PBEsol on HSE06 geometries gives W on Hf's site in HfZrO4 (Pc) (polar orthorhombic phase, Hf and Zr in alternate (001) planes, charge +1, spin 1/2, about C1 symmetry, nucleus: Zr with 7 O at 2.03 to 2.28 Å, 3.49 Å from the atom with the most spin) (remark: not checked against measurements) a ⁹¹Zr nuclear quadrupole coupling constant (NQCC) of 23.5 MHz.

DD-PBE0 on HSE06 geometries predicts that C on O's site next to Sc on Zr's site in monoclinic ZrO2 (P21/c) (charge 0, spin 1/2, on the O site with 3 Zr at a mean 2.09 Å, about C1 symmetry, nucleus: Zr with 6 O at 2.04 to 2.34 Å and 1 C at 2.41 Å, 2.41 Å from the atom with the most spin) (remark: this charge is never the stable one) has a ⁹¹Zr nuclear quadrupole coupling constant (NQCC) of -29.2 MHz and a spin density integrated over the atom's Voronoi cell of 0.038 electrons.